{"formula": "atomic N adsorbed on bare α-quartz SiO2(0001), closed by siloxane bridges", "case": "coverage 0.70 per nm²", "xc": "r²SCAN+rVV10", "remark": "at best metastable, as a reacted form is lower in r2SCAN+rVV10", "deformation energy of the surface [eV]": 0.00, "interaction energy of the deformed adsorbate and surface [eV]": -0.07, "nonlocal dispersion term of the adsorption energy [eV]": -0.04, "zero-point energy change on adsorption [eV]": 0.01}